Compound  Space group  Functional  Remark  E_mix (ref. Sn2Ge2SeTe3 and Sn2Ge2STe3, both C2/m) [meV/atom]
triclinic ordered Sn0.5Ge0.5Se0.125S0.125Te0.75  P-1, no. 2  SevenNet-0 (machine-learned potential)  doubtful: the cell and its end members may not have kept one structure  0.645